First-principles data

## Co5 Ir3 Nb4 (space group P2/m)
HSE06 results
remark: doubtful: the cell and its end members may not have kept one structure
mixing energy relative to NbCo₂ and NbIr₂ in the Fd3̄m structure: -454.1 meV per atom

## KRb3Mg4Bi4 (space group I4mm)
PBEsol results
electron band mass: 0.06 m_e

## Fe6 Ge2 Si1 (space group P6̄2m)
PBEsol+DMFT results
largest lasting magnetic moment of any d shell in the paramagnetic regime: 1.688 Bohr magnetons
maximum instantaneous local moment of a d shell: 2.238 Bohr magnetons
m*/m_band: 3.487

## In2N (space group I41/amd)
r2SCAN results
softest optical mode frequency at q = 0 (negative if unstable): -137.4 1/cm

## Al2 As2 Ga1 P1 (space group I4̄m2)
PET-MAD-S 1.6 (machine-learned potential) results
formation energy per atom: -0.59 eV per atom

## GeSbTe3 (space group R-3)
HSE06+D3(BJ) results
theoretical band gap: 0.41 eV

## MgScIrRh (space group F-43m)
HSE06 results
formation energy per atom: -0.93 eV per atom

## WPt2Ni (space group I4/mmm), on the lattice of WRu2Ni
r2SCAN results
average DOS within approximately ±0.2 eV of the Fermi level: 0.613 states/eV per atom
Fermi velocity averaged over the Fermi surface: 3.741 10⁵ m/s
largest on-site spin moment: 0.000 Bohr magnetons

## Be2 Cu1 Ga1 Te4 (space group I4̄2m)
PBEsol results
directionally averaged hole effective mass (harmonic mean): 0.232 m_e
modulus of rigidity (Hill average): 32.34 GPa
E_Hill: 81.92 GPa
C11: 87.89 GPa
C12: 43.49 GPa

## CaSnWO6 (space group P312)
LDA results
bulk modulus B0: 108 GPa

## B7 N1 P6 (space group I4̄m2)
HSE06 results
theoretical band gap: 1.26 eV

## InAlGa2O6 (space group Cm)
MACE-MPA-0+D3(BJ) (machine-learned potential) results
formation energy per atom: -2.27 eV per atom

## Ba1 N2 O2 Sr4 (space group C2/m)
PBEsol0 results
atomic volume: 20.9 A^3/atom

## In3GaSe2S2 (space group Cm)
r²SCAN+D3(BJ) results
softest optical mode frequency at q = 0 (negative if unstable): 38.18 1/cm

## Sc2GaN3 (space group I4/mmm)
PET-OMAD-S (machine-learned potential) results
atomic volume: 10.7 A^3/atom

## Sr3Hg2Mg2P4 (space group P-3m1)
HSE06 results
C33: 77.57 GPa
C44: 29.60 GPa
isotropic Poisson ratio (VRH): 0.257
vL (polycrystal): 4.242 km s⁻¹
polycrystalline transverse sound velocity: 2.427 km s⁻¹
θD from elastic constants: 275.8 K